Computed values

HfTiSbP (P-3m1) by DFT-r2SCAN => real part of the relative permittivity at 633 nm 4.8, imaginary part of the dielectric function at 633 nm 17
tetragonal Al2InZr (P4/mmm, #123) by DFT-r2SCAN => real part of the relative permittivity at 633 nm 2.0, imaginary part of the dielectric function at 633 nm 13
monoclinic ZrHf5N4 (C2/m, #12) by DFT-r2SCAN => real part of the relative permittivity at 633 nm -0.22, imaginary part of the dielectric function at 633 nm 21
cubic TiYBa2O6 (Fm-3m, #225) by DFT-r2SCAN => real part of the relative permittivity at 633 nm 3.3, imaginary part of the dielectric function at 633 nm 0.79
hexagonal Zn4IrRhSi2 (P-6m2, #187) by DFT-r2SCAN => real part of the relative permittivity at 633 nm 3.8, imaginary part of the dielectric function at 633 nm 11
rhombohedral TaZr3Y3N8 (R-3m, #166) by DFT-r2SCAN => real part of the relative permittivity at 633 nm 2.1, imaginary part of the dielectric function at 633 nm 1.0
tetragonal Zn3V (P4/mmm, #123) by DFT-r2SCAN => real part of the relative permittivity at 633 nm 5.7, imaginary part of the dielectric function at 633 nm 22
orthorhombic Al5Cu6Ca (Fddd, #70) by DFT-r2SCAN => real part of the relative permittivity at 633 nm -5.6, imaginary part of the dielectric function at 633 nm 25
orthorhombic Sn4Cu4Pr3 (Immm, #71) by DFT-r2SCAN => real part of the relative permittivity at 633 nm 7.7, imaginary part of the dielectric function at 633 nm 18
tetragonal PdIrY2C (P4/mmm, #123) by DFT-r2SCAN => real part of the relative permittivity at 633 nm -0.49, imaginary part of the dielectric function at 633 nm 13
cubic Mg13Ba (Fm-3c, #226) by DFT-r2SCAN => real part of the relative permittivity at 633 nm -25, imaginary part of the dielectric function at 633 nm 16
monoclinic Bi2PtMg8 (C2/m, #12) by DFT-r2SCAN => real part of the relative permittivity at 633 nm 1.5, imaginary part of the dielectric function at 633 nm 19
rhombohedral Al4PdNiCo2 (R-3m, #166) by DFT-r2SCAN => real part of the relative permittivity at 633 nm 3.5, imaginary part of the dielectric function at 633 nm 11
monoclinic Pd2CuTe4 (C2/m, #12) by DFT-r2SCAN => real part of the relative permittivity at 633 nm -17, imaginary part of the dielectric function at 633 nm 12
orthorhombic Ga3Pd2Y (Cmcm, #63) by DFT-r2SCAN => real part of the relative permittivity at 633 nm -3.7, imaginary part of the dielectric function at 633 nm 17
orthorhombic SnZnTi (Cmmm, #65) by DFT-r2SCAN => real part of the relative permittivity at 633 nm 5.5, imaginary part of the dielectric function at 633 nm 22
tetragonal ZnAu4Ca2Si3 (P-4m2, #115) by DFT-r2SCAN => real part of the relative permittivity at 633 nm -2.8, imaginary part of the dielectric function at 633 nm 14
orthorhombic AlPd5Y3 (Imma, #74) by DFT-r2SCAN => real part of the relative permittivity at 633 nm -4.7, imaginary part of the dielectric function at 633 nm 14
Ta3Nb2Au2 (P-1) by DFT-r2SCAN => real part of the relative permittivity at 633 nm -8.2, imaginary part of the dielectric function at 633 nm 27
orthorhombic AlTmSi (Cmcm, #63) by DFT-r2SCAN => real part of the relative permittivity at 633 nm 5.0, imaginary part of the dielectric function at 633 nm 24
hexagonal ZnNi3Sc2 (P63/mmc, #194) by DFT-r2SCAN => real part of the relative permittivity at 633 nm -13, imaginary part of the dielectric function at 633 nm 26
tetragonal Al2Ru2Mg (P4/mbm, #127) by DFT-r2SCAN => real part of the relative permittivity at 633 nm -0.69, imaginary part of the dielectric function at 633 nm 15
monoclinic SiBiP (Cc, #9) by r2SCAN+rVV10 => real part of the relative permittivity at 633 nm 9.9, imaginary part of the dielectric function at 633 nm 4.3
monoclinic Pt2Ir4Rh3 (C2/m, #12) by DFT-r2SCAN => real part of the relative permittivity at 633 nm -29, imaginary part of the dielectric function at 633 nm 35